| Crystal | System | Functional | Remark | Result |
|---|---|---|---|---|
| Ta(110) whose terrace holds 0.8 F atoms per nm² | etch step *TaOF + *F → TaOF2(g) (the Ta is an adatom, and takes F from the terrace), 1.23 nm² cell | RPBE//r2SCAN+rVV10 | not checked against measurements; the open-shell product is less sure | desorption energy of the gas-phase product from its most stable adsorbed configuration found 3.24 eV |
| β-Si3N4(0001) with 6.0 × 10¹⁴ Cl/cm² and 6.0 × 10¹⁴ NH/cm² | etch step (*N)2(*NH)SiCl + HF(g) + HF(g) → (*N)(*NH)SiClF + *NH + HF(g) (HF breaking the Si-N back bond (to *N), with a second HF as the proton's relay), 1.50 nm² cell | HSE06-D3(BJ)//r2SCAN+rVV10 with a ωB97M-V cluster correction | not checked against measurements; a better way to the gas may need less | desorption energy of the gas-phase product 0.21 eV |
| GaN(10-10), with one F on each top Ga and one H on each top N | etch step *GaF + *NH + HF(g) + HF(g) → *GaF-F + *NH-H + HF(g) (HF splitting its H-F bond over GaF and NH, with a second HF as the proton's relay), 0.99 nm² cell | r2SCAN+rVV10 | not checked against measurements; a better way to the gas may need less | desorption energy of the gas-phase product 0.57 eV |
| α-cristobalite SiO2 (101) slab, Si-CH3 coverage 4.9 nm⁻² | etch step (*O)3Si(CH3) + HF(g) + NH3(g) → (*O)2SiF(CH3) + *OH + NH3(g) (HF breaking the Si-O back bond, with NH3 as the proton's relay), 1.63 nm² cell | r2SCAN+rVV10 | not checked against measurements; a better way to the gas may need less | desorption energy of the gas-phase product 0.26 eV |